Calculated properties

| Compound | Symmetry | Case | Functional | Remark | Result |
|---|---|---|---|---|---|
| wurtzite AlN with Ca on 25% of the cation sites and Sn on 25% of the cation sites | - | stress-free, one quasi-random Al24Ca12Sn12N48 cell, uniform polarization reversal through the layered hexagonal structure | HSE06 on r2SCAN+rVV10 geometries | not checked against measurements | barrier height for polarization switching 216.0 meV per formula unit |
| GaN(10-10) (clean surface) | - | O atom (bonded to O, and to N of the surface) of intact adsorbed O2, θ = 1.01 nm⁻² | HSE06 ΔSCF on r2SCAN+rVV10 geometries | its lab check passed, but had no case like this; less sure, as electrons probably drifted into a level that the hole pulls down | O 1s core-level binding energy (CLBE, from the surface's pre-adsorption vacuum level, aligned to one measured peak) 537.94 eV |
| gaseous Pt(CO)2(NMe3) | - | name: dicarbonyl(trimethylamine)platinum | ωB97M-V//ωB97X-D3(BJ) | - | C-centred 2p character of the orbital holding the additional electron in the fragmented anion 64 %; O-centred 2p character of the orbital holding the additional electron in the fragmented anion 23 %; excess-electron orbital weight outside the occupied shells of the isolated atoms (dissociated anion) 13 %; r_rms of the excess-electron orbital (fragmented anion) 2.4 Å |
| Pt(CH3)(CO)2 on Pt(111) | - | - | r2SCAN+rVV10//rev-vdW-DF2 | the same calculation in rev-vdW-DF2 missed its lab check; a ligand is bound by another atom than usual | energy of formation from Pt(s), CH4(g), H2O(g) and H2(g) 3.24 eV |
| α-Al2O3 | - | platinum in an interstitial position, charge -1, spin 1/2, about C1 symmetry, nucleus: Al with 5 O at 1.79 to 2.07 Å, 2.31 Å from the atom with the most spin | r2SCAN on HSE06 geometries | this charge is never the stable one; the isotropic part lacks core polarization | ²⁷Al isotropic hyperfine coupling constant 104 MHz; axial part b of the aluminum-27 hyperfine interaction (A∥ = A_iso + 2b) 5.84 MHz |
| amorphous form of In2O3 | - | O atom (bonded to 3 In; 3.56 Å from the defect) at interstitial H (charge -1; as H on metal; nearest metals In at 1.9 Å, In at 2.7 Å, In at 2.9 Å, In at 3.1 Å and In at 3.2 Å) | DFT (r2SCAN) | not checked against measurements; a learned potential made the glass; usually not the lowest form at this charge; without the cell's charged background, about 0.2 eV higher per unit of positive charge; with the core hole its sign may differ | initial-state O 1s core-level shift (CLS) from the mean O binding energy in the defect-free film -0.24 eV; initial-state ΔBE(O 1s) vs. the same atom without the defect 0.04 eV |
| Ge-I | - | nitrogen substitutional next to an indium substitutional, spin-polarized, total moment 0 μB at charge state 0 and 1 μB at charge state -1 | hybrid DFT (HSE06) | depends on the cell's size; such values missed their lab check | 0 K emission peak width (FWHM) for capture of a CBM electron by the 0 charge state 0.05 eV; emission bandwidth at 0 K for hole capture by a center of charge -1 0.06 eV |
| Be/Sn co-doped rocksalt AlN with 25% Be and 25% Sn on the cation sites | - | fully relaxed, single Al24Be12Sn12N48 SQS | DFT (r2SCAN) | not checked against measurements | a-axis length 4.224 Å |
| α-cristobalite SiO2 (101) with silanol number αOH = 4.9 nm⁻² (single silanols) | - | O atom (in C5H5FeO3; bonded to O and C; one of 2 alike) of the adsorbed product of the step O-Fe(C5H5)* + O3 → O-Fe(C5H5O3)* (earlier: FeCp2 binds at O-H and loses Cp as CpH), θ = 0.61 nm⁻² | PBEsol ΔSCF on r2SCAN+rVV10 geometries | not checked against measurements; the product may have lower forms; less sure, as electrons probably drifted into a level that the hole pulls down | O 1s BE shift (reference: O attached to O in O3 vapor) -2.54 eV |
| monoclinic HfO2(001) after amination, bearing bridging NH2 at 3.8 nm⁻² and bridging OH at 3.8 nm⁻² | - | band of the antisymmetric Hf-O stretch of OH bonded to two Hf (mixed with the antisymmetric Hf-N stretch of NH bonded to three Hf; one mode per cell) at the reacting site after the step N-H* + HfCl4 → N-HfCl3* + HCl, cell area 1.1 nm² | DFT-PBEsol | such values missed their lab check in r2SCAN+rVV10; the product may have lower forms; less sure, as it couples to atoms that were held | harmonic vibrational frequency 589 cm-1 |
| baddeleyite (ZrO2) | - | oxygen vacancy defect next to zirconium-site hafnium, defect charge +2, O site with CN = 3, host d(O–Zr) = 2.05–2.16 Å | DFT (r2SCAN) | - | mean Bader charge per atom for 2 O atoms lying 3.2 Å from the defect center -1.32 e; Bader effective charge of an individual Zr atom at a distance of 3.3 Å from the defect center 2.60 e; Bader effective charge of an individual O atom at a distance of 3.4 Å from the defect center -1.35 e; mean Bader charge per atom for 2 O atoms lying 3.5 Å from the defect center -1.34 e; Bader effective charge of an individual O atom at a distance of 3.6 Å from the defect center -1.31 e; Bader effective charge of an individual O atom at a distance of 3.7 Å from the defect center -1.36 e |
| 4H-SiC | P63mc | Be on Si's site, 4H polytype, charge 0, C1 symmetry, atom: the defect's Be, with 4 C as neighbours | DFT (r2SCAN) | the ground state's spin is unsure | highest single-atom vibrational wavenumber with all other atoms frozen 578 cm-1; middle principal Einstein frequency of the atom with the rest of the lattice held fixed 364 cm-1; lowest principal Einstein frequency of the atom with the rest of the lattice held fixed 300 cm-1 |
| (111) surface of silicon with every outermost atom terminated by a single hydrogen atom | - | etch step (*Si)3Si(OCH3) + HCl(g) → (*Si)2SiCl(OCH3) + *SiH (HCl breaking the Si-Si back bond), 1.15 nm² surface cell | HSE06-D3(BJ)//r2SCAN+rVV10 | not checked against measurements | adsorption energy ΔE_ads of the unreacted species (more negative = more strongly bound) -0.37 eV; product energy minus the sum of the isolated reactant energies -0.08 eV |
| gaseous Ti(NMe2)3(O2CH) | - | name: tris(dimethylamido)(formato)titanium | binary-encounter-Bethe (BEB) theory on G0W0 levels//ωB97X-D3(BJ) | not checked against measurements | peak total electron-impact ionisation cross-section 35.7 Å²; electron energy at the ionization cross section maximum 77 eV |
| reaction Ti(N(CH3)2)2Cl2* → Ti(CH3NCH2)(N(CH3)2)Cl2* + H* on Al-terminated Al3Ti(110) precovered with 2.9 N(CH3)2 per nm² | - | surface cell area 1.4 nm² | harmonic transition-state theory on RPBE//rev-vdW-DF2 | the program warned about an electronic state; the layer rearranges into a higher form than its reference, and a lower one may exist; may be too fast, as any rise to the separated fragments isn't counted | log10 of the reactive uptake coefficient at 300 °C, excluding site blocking by the layer -39.9 |
| Al(C2H5)2(EtCp) adsorbed on Al/Ru-terminated RuAl(110) | - | - | r2SCAN+rVV10//rev-vdW-DF2 | the same calculation in rev-vdW-DF2 missed its lab check; an adsorbate's ring lies on the surface, and has nearly left its metal; the slab's lower magnetic state isn't used | adsorbate binding energy (negative = attractive) -3.72 eV; formation energy relative to Al(s), CH4(g) and H2(g) 7.22 eV |
| t-phase (P42/nmc) HfO2 with Mg dopants on 3.12% of cation sites and both compensating (1.56%) and uncompensated (3.12%) vacancies on the O sublattice | - | fully relaxed, single Hf31MgO61 SQS | r2SCAN+rVV10 | the tetragonal cell is distorted, and is tetragonal only on average; the atoms moved further after the cell was relaxed, which leaves some stress | effective coordination number of magnesium 4.9; d_mean(Mg), bond length 2.072 Å; effective coordination number of hafnium 6.4; d_mean(Hf), bond length 2.129 Å; effective coordination number of oxygen 3.4; d_mean(O), bond length 2.130 Å |
| MgO(100) surface, no adsorbates or surface termination groups | - | reaction TiCl4 → TiCl3* + Cl* (dissociative adsorption), 1.41 nm² surface cell | HSE06-D3(BJ)//r2SCAN+rVV10 | r2SCAN+rVV10 missed its lab check on barriers; the saddle covers only part of the step | activation barrier from the adsorbed state 1.07 eV; ΔETS with reactants at infinite separation as reference -1.77 eV |
| tetragonal (P42/nmc) ZrO2 with V on 6.25% of the cation sites and N on 3.12% of the anion sites | - | stress-free, one quasi-random Zr30V2O62N2 cell | r2SCAN+rVV10 | not checked against measurements | short lattice constant of the pseudocubic cell 5.074 Å; median of the three pseudocubic lattice parameters 5.077 Å; maximum pseudocubic lattice parameter 5.215 Å |
| Pca2₁ ZrO2 with Zn on 3.12% and Mo on 3.12% of the cation sites | - | stress-free, single Zr30ZnMoO64 special quasirandom structure, lowest-barrier path found without constraints for polarization reversal in 32 formula units | DFT-PBEsol | not checked against measurements | barrier height for polarization switching 18.0 meV per formula unit |
| layered hexagonal AlN alloyed with Ga and La (12.5% and 12.5% of the cation sublattice, respectively), flat layers imposed | - | fully relaxed, single Al36Ga6La6N48 SQS | r2SCAN+rVV10 | not checked against measurements | a-axis length 3.398 Å; cell parameter c 4.508 Å |
| breakup of surface-bound SiH2Cl into an adsorbed SiHCl fragment and one hydrogen adatom on the scandium/silicon-terminated (010) face of ScSi (c the shortest axis, b the longest) | - | - | optB88-vdW//rev-vdW-DF2 | the same calculation in rev-vdW-DF2 missed its lab check; the barrier may be far too high, as the top wasn't joined to the reactant; no saddle, as the path falls straight to the products | E_max(proposed path) − E(adsorbed reactant) 0.56 eV |
| zircon-type ZrSiO4 | - | zirconium-site lanthanum next to oxygen-site fluorine, charge -1, spin 1/2, about Cs symmetry, nucleus: Si with 4 O at 1.61 to 1.63 Å, 3.66 Å from the atom with the most spin, mean of 2 alike | DD-PBE0 on HSE06 geometries | this charge is never the stable one | Voronoi atomic spin population ρ 0.005 electrons |
| HCl-modified a-InGaZnO4 (7.7 HCl per nm² added to the bare surface) | - | recoil ejection of GaCl from the surface, kick along the outward normal to the group GaCl as a whole with ligands that it shared with its neighbours, which has 3 Ga-O, 1 Ga-Cl and 1 Cl-Zn bonds to the surface and whose Ga lies 4.11 Å below the highest atom, 1.16 nm² cell at 0 K, one trajectory after a recoil of 12.54 eV, the departing fragment being the kicked atoms with any ligands that hung on them, less any that have broken away | r2SCAN molecular dynamics | may be off, as the trajectory didn't conserve energy well; a learned potential made the glass | spin moment integrated in the departing fragment's atomic spheres at 111.8 fs 0.00 Bohr magnetons; spin moment integrated in the departing fragment's atomic spheres at 137.9 fs 0.00 Bohr magnetons; spin moment integrated in the departing fragment's atomic spheres at 172.87 fs 0.00 Bohr magnetons; spin moment integrated in the departing fragment's atomic spheres at 219.51 fs 0.00 Bohr magnetons; spin moment integrated in the departing fragment's atomic spheres at 272.73 fs 0.00 Bohr magnetons; spin moment integrated in the departing fragment's atomic spheres at 328.76 fs 0.00 Bohr magnetons |
| HfO2/Ge(001) interface with B substituting the Ge of a dangling bond backed by two Ge and one O | - | bottom interface Ge(001)/HfO2, no. 2, 0.3 Å on the Ge side | hybrid DFT (HSE06) | one site in one model; this method missed its lab check | isotropic 11B hyperfine parameter at the most spin-polarized atom in charge state -1 294.5 MHz |
| grain-boundary diffusion of In along the (10-11)[1-210] symmetric tilt boundary of hcp Ru | - | - | RPBE | the same calculation in r2SCAN missed its lab check | ΔE_sub of In relative to the most stable In state there 0.00 eV; energy of the In–vacancy pair on the Ru lattice sites above the In ground-state configuration there 1.20 eV |
| ZrHfO4 | Pc, #7 | zirconium-site lanthanum next to hafnium-site gallium, polar orthorhombic phase, Hf and Zr in alternate (001) planes, charge -1, spin 1/2, about C1 symmetry, nucleus: Hf with 7 O at 2.02 to 2.31 Å, 2.12 Å from the atom with the most spin | hybrid DFT (HSE06) | this charge is never the stable one; the isotropic part lacks core polarization | ¹⁷⁷Hf isotropic hyperfine parameter a_iso -5.24 MHz; ¹⁷⁷Hf anisotropic hyperfine parameter b (A∥ = a + 2b) 1.37 MHz |
| bimolecular gas-phase exchange SiF4 + BCl3 → SiClF3 + BCl2F | - | - | transition-state theory with Eckart tunneling on PBE0-D3(BJ)//ωB97X-D3(BJ) | not checked against measurements | log10(k∞/cm³ molecule⁻¹ s⁻¹) at 100 °C -29.9; log10(k∞/cm³ molecule⁻¹ s⁻¹) at 200 °C -26.6; log10(k∞/cm³ molecule⁻¹ s⁻¹) at 300 °C -24.3; log10(k∞/cm³ molecule⁻¹ s⁻¹) at 400 °C -22.7 |
| gaseous Mo(CO)2(N2) | - | name: dicarbonyl(dinitrogen)molybdenum | G0W0@ωB97X-D3(BJ)//ωB97X-D3(BJ) | not checked against measurements | vertical ionization energy from occupied level 7 (counted from the HOMO, degenerate levels as one) 15.2 eV; vertical ionization energy from occupied level 8 (counted from the HOMO, degenerate levels as one) 15.9 eV; vertical ionization energy from occupied level 9 (counted from the HOMO, degenerate levels as one) 17.7 eV; vertical ionization energy from occupied level 10 (counted from the HOMO, degenerate levels as one) 19.4 eV; vertical ionization energy from occupied level 11 (counted from the HOMO, degenerate levels as one) 33.1 eV; vertical ionization energy from occupied level 12 (counted from the HOMO, degenerate levels as one) 33.8 eV |
| a-InZnO (In:Zn = 1:2) | - | O atom (bonded to 2 In and 2 Zn; 3.70 Å from the defect) at an O vacancy with one H 4.2 Å away (charge -1; as H on metal; the missing O was bonded to 2 In and 2 Zn; the metals nearest to the vacant site are In at 1.6 Å, Zn at 2.0 Å, Zn at 2.5 Å, In at 3.1 Å and Zn at 3.3 Å) | DFT (r2SCAN) | not checked against measurements; a learned potential made the glass; it may ionize in a larger cell; metals trap two of the electrons, and in HSE06 such forms are almost never as stable as charge +1; without the cell's charged background, about 0.2 eV higher per unit of positive charge; with the core hole its sign may differ | initial-state O 1s core-level shift (CLS) from the mean O binding energy in the defect-free film -0.15 eV; initial-state ΔBE(O 1s) vs. the same atom without the defect 0.10 eV |
| reaction SiHCl3* → SiCl3* + H* on Si-terminated C54-TiSi2(111) precovered with 3.9 (Cp) per nm² | - | surface cell area 1.82 nm² | rev-vdW-DF2 | the layer has a lower arrangement that the search missed; DFT didn't follow the whole path; the saddle is mainly another motion than the bond's breaking | transition-state Si–H bond length for the bond being broken 1.65 Å; absolute value of the transition-state imaginary frequency, frozen slab 428 cm-1; net Bader charge of the adsorbate at the transition state -0.45 e; zero-point vibrational energy correction to the forward reaction barrier -0.08 eV |
| the aqueous cleavage of the Ge-Ge bond of Ge(GeH3)2(OH)-GeH3 (a cluster model of germanium) by water (helped by H3PO4) | - | 3 further explicit waters, etchant at 1 mol/L, direct path with no adduct | PBE0-D3(BJ)/SMD//B3LYP-D4 | this method missed its lab check; the change with temperature is unreliable; ωB97M-V's barriers for Ge and SiGe are far above those from measured etch rates | base-10 logarithm of the per-bond Eyring rate in s⁻¹ at 80 °C and an etchant concentration of 1 mol L⁻¹ -9.6; base-10 logarithm of the per-bond Eyring rate in s⁻¹ at 160 °C and an etchant concentration of 1 mol L⁻¹ -7.3 |